With r²SCAN with independent particles and r²SCANh's gap, we obtain for Mg8Cd15SnS24 (P1, No. 1) (gap: own, wavelength: 589, thickness: 500) a difference in optical absorption threshold between polarizations of 0.14 eV, an absorption coefficient at 589 nm of 0.74 per μm, a theoretical maximum solar cell efficiency for a film 500 nm thick of 14.0 % and an electronic contribution to the relative permittivity at the independent-particle level of 4.89.

With r²SCAN+rVV10 with independent particles and HSE06's gap, we obtain for pyrite-type CdSe2 (gap: HSE06, wavelength: 589, thickness: 500) a difference in optical absorption threshold between polarizations of 0.00 eV, an absorption coefficient at 589 nm of 13.99 per μm, a theoretical maximum solar cell efficiency for a film 500 nm thick of 23.0 % and an electronic contribution to the relative permittivity at the independent-particle level of 8.40.

With r²SCAN with independent particles and HSE06's gap, we obtain for Mg3NF3 (Pm-3m) (gap: HSE06, wavelength: 589, thickness: 500) a difference in optical absorption threshold between polarizations of 0.00 eV, an absorption coefficient at 589 nm of 0.00 per μm, a theoretical maximum solar cell efficiency for a film 500 nm thick of 0.0 %, an electronic contribution to the relative permittivity at the independent-particle level of 2.55 and a ν_d of 51.6.

With r²SCAN+rVV10 with independent particles and HSE06's gap, we obtain for Ba4TiAs4 (P-43n, No. 218) (gap: HSE06, wavelength: 589, thickness: 500) a difference in optical absorption threshold between polarizations of 0.00 eV, an absorption coefficient at 589 nm of 24.73 per μm, a theoretical maximum solar cell efficiency for a film 500 nm thick of 29.6 % and an electronic contribution to the relative permittivity at the independent-particle level of 8.54.

Calculations on SrIn2O4 (Pnma) (gap: HSE06, wavelength: 589, thickness: 500) with r²SCAN with independent particles and HSE06's gap yield a difference in optical absorption threshold between polarizations of 0.26 eV, an absorption coefficient at 589 nm of 0.00 per μm, a theoretical maximum solar cell efficiency for a film 500 nm thick of 0.4 %, an electronic contribution to the relative permittivity at the independent-particle level of 3.90 and a ν_d of 29.0.

With r²SCAN with independent particles and HSE06's gap, we obtain for Ag2HgSiTe4 (I-42m) (gap: HSE06, wavelength: 589, thickness: 500) a difference in optical absorption threshold between polarizations of 0.20 eV, an absorption coefficient at 589 nm of 17.92 per μm, a theoretical maximum solar cell efficiency for a film 500 nm thick of 24.4 % and an electronic contribution to the relative permittivity at the independent-particle level of 10.24.

With r²SCAN with independent particles and HSE06's gap, we obtain for Sr3GaN3 (P63/m, No. 176) (gap: HSE06, wavelength: 589, thickness: 500) a difference in optical absorption threshold between polarizations of 0.51 eV, an absorption coefficient at 589 nm of 5.46 per μm, a theoretical maximum solar cell efficiency for a film 500 nm thick of 21.6 % and an electronic contribution to the relative permittivity at the independent-particle level of 5.83.

With r²SCAN with independent particles and HSE06's gap, we obtain for MgGeAs2 (I-42d) (gap: HSE06, wavelength: 589, thickness: 500) a difference in optical absorption threshold between polarizations of 0.22 eV, an absorption coefficient at 589 nm of 4.41 per μm, a theoretical maximum solar cell efficiency for a film 500 nm thick of 26.4 % and an electronic contribution to the relative permittivity at the independent-particle level of 9.78.

With r²SCAN with independent particles and HSE06's gap, we obtain for ScIn(BO3)2 (R-3, No. 148) (gap: HSE06, wavelength: 589, thickness: 500) a difference in optical absorption threshold between polarizations of 0.01 eV, an absorption coefficient at 589 nm of 0.00 per μm, a theoretical maximum solar cell efficiency for a film 500 nm thick of 0.0 %, an electronic contribution to the relative permittivity at the independent-particle level of 3.31 and a ν_d of 50.8.